{"formula": "substrate-free ZrO2 film 6 cation layers thick, cut parallel to the (010) plane of the monoclinic P21/c crystal", "case": "with 1 HCl taken up on each face per 27 Å² cell", "xc": "HSE06 on r²SCAN+rVV10 geometries", "remark": "not checked against measurements; sensitive to the arrangement of H; the k-mesh can miss a band edge", "mean IE of the two faces [eV]": 8.69, "average electron affinity (EA) of the top and bottom surfaces [eV]": 3.73, "calculated band gap (counting any surface states) [eV]": 5.0}
{"formula": "freestanding (100)-oriented Hf0.5Zr0.5O2 thin film 7 cation layers thick, cut from the ferroelectric orthorhombic Pca2_1 phase", "case": "polar axis c, Hf and Zr in alternate planes, bare", "xc": "r²SCAN+rVV10", "remark": "the same calculation in HSE06 missed its lab check; the k-mesh can miss a band edge", "bulk-referenced ionization potential of the positively polarized surface [eV]": 7.78, "ionisation potential from the bulk valence band maximum at the negatively polarised face [eV]": 8.02}
{"formula": "a free-standing (011) film of 8 cation layers cut from polar orthorhombic (Pca21) HfO2", "case": "polar axis c, with 1 × (OH⁻ added on the positive face and H⁺ added on the negative face) per 37 Å² cell", "xc": "HSE06 on r²SCAN+rVV10 geometries", "remark": "not checked against measurements; sensitive to the arrangement of H; the k-mesh can miss a band edge", "ionization potential (IP) on the positive-polarization side [eV]": 7.73, "ionization energy of the negative polar surface [eV]": 6.23, "EA of the positively polarized surface [eV]": 2.80, "P− surface electron affinity [eV]": 1.31, "calculated band gap (counting any surface states) [eV]": 4.9}